[r2SCAN] Y3HfIr4 (space group P4/mmm), 193Ir Mössbauer spectrum: mean IS (vs. metallic Ir) = 1.31 mm/s
[r2SCAN+rVV10] Pr₃CCl₅ (space group C2/c): rigidity modulus = 16.7 GPa, E-modulus = 43.8 GPa, negative ratio of transverse to axial strain = 0.31, D_calc = 4.32 g/cm³, B = 38.8 GPa, universal elastic anisotropy index = 1.3
[r2SCAN] Mg₂GaAl₂ (space group Cmmm): EFG tensor eigenvalue Vzz for Mg = -0.23 ×10²¹ V/m², electric field gradient asymmetry η at the magnesium nucleus = 0.87, magnitude of e²qQ/h at the Mg site = 1.10 MHz, highest pure quadrupole resonance frequency of magnesium = 0.296 MHz, EFG tensor eigenvalue Vzz for Ga = 3.82 ×10²¹ V/m², electric field gradient asymmetry η at the gallium nucleus = 0.17
[r2SCAN+rVV10] Sb₂AsTe (space group R3̄m): magnitude of e²qQ/h at the As site = 19.1 MHz, highest pure quadrupole resonance frequency of arsenic = 9.57 MHz, EFG tensor eigenvalue Vzz for Te = 8.14 ×10²¹ V/m², electric field gradient asymmetry η at the tellurium nucleus = 0.00
[r2SCAN+rVV10] C5H8ClN5O6 (space group P-1): E_f = -0.38 eV atom⁻¹
[r2SCAN] BaAuAl2Si (space group I4mm): imaginary part of the dielectric constant due to interband transitions at 3 eV = 17, imaginary part of the dielectric constant due to interband transitions at 5 eV = 6.6
[r2SCAN+U] Li₄BiMnO₆ (space group C2): DOS effective mass md* of the conduction band = 0.84 mₑ, Nc at 300 K = 1.9e+19 per cm³, energy offset of the next same-spin conduction band = 0.31 eV, mh = 6.3 mₑ, DOS effective mass m*_DOS (holes) = 6.1 mₑ, effective density of states at the valence band edge at 300 K = 3.8e+20 per cm³
[r2SCAN] Na₄Y₃ScS₈ (space group R3̄m): in-plane (ab) electron effective mass = 0.69 mₑ, electron effective mass along c = 1.2 mₑ
[r2SCAN] Ba2Ca(BO3)2 (space group R-3m): hole effective mass mh* in the (001) plane = 1.3 mₑ, hole effective mass along [001] = 7.4 mₑ
[r2SCAN] Cu₂ZnGeTe₂S₂ (space group Fmm2): E_f = -0.33 eV atom⁻¹
[r2SCAN] SrCu₄Al₄ (space group I4/m): ρλ product along the least favorable axis = 44.0 ×10⁻¹⁶ Ω m²
[r2SCAN] BaRhGa₆ (space group P4/mmm): CIELAB lightness L* = 80, a* value = 3, b* coordinate in CIELAB colour space = 6, C* (CIELAB color) = 7